Calculated properties

- CoPd3PtNi4 intermetallic in Fmm2: EAM (force field) atomic volume 13 A^3/atom
- irarsite (IrAsS) in P2_13: DFT-r2SCAN atomic volume 16 A^3/atom
- Mg3SeTe2 in Cm: DFT-PBEsol (remark: doubtful: it relaxed to a cell whose proportions differ from the given one's by over 8%) atomic volume 31 A^3/atom
- Mg3CdHf4Pt6 intermetallic in Pm: DFT-HSE06 atomic volume 19 A^3/atom
- Sc6RuTeSe in P-6: MS-B86bl atomic volume 21 A^3/atom
- Ti4GeC2S in Amm2: SevenNet-l3i5 (machine-learned potential) atomic volume 13 A^3/atom
- VRu4Ge3 in I4/mmm: DFT-PBEsol atomic volume 13 A^3/atom
- AsP3 in R3: DFT (LDA) atomic volume 19 A^3/atom
- GaAl5As4Sb2 in Cm: PET-MAD-S 1.6 (machine-learned potential) atomic volume 25 A^3/atom
- ScBr2I in C2/m: rVV10 atomic volume 33 A^3/atom
- barium magnesium lead germanide (Ba2Mg2PbGe) in Imma: optB88-vdW atomic volume 32 A^3/atom
- cesium potassium nickel oxide (Cs2K2NiO4) in Cm: DFT-PBEsol atomic volume 20 A^3/atom